Within r2SCAN+D3(BJ), cubic NS₂ (Im-3, #204) is found to have a lowest optical phonon at the zone centre (negative if imaginary) of 41.37 cm⁻¹.
monoclinic H₂CdO₂ (Cm, #8) was studied in DFT-PBEsol, where its lowest optical phonon at the zone centre (negative if imaginary) equals 72.78 cm⁻¹, its mean electronic relative permittivity equals 3.650 and its long-wavelength refractive index (mean over directions) equals 1.911. Experiment gives H2CdO2 (P-3m1) a refractive index of 1.7 (at 589 nm, along c).